Calculated properties

## MnTe2 in P-3m1, #164
r2SCAN results
maximum local magnetic moment: 3.73 Bohr magnetons
saturation magnetization: 0.45 T
modulus of the electron spin polarization P(EF): 68 %
FM stabilisation energy against the most favourable competing order: 60 meV per magnetic atom
experiment: MnTe2 (cubic, Pa-3): ordered moment = 5 μB (for Mn, 4.2 K)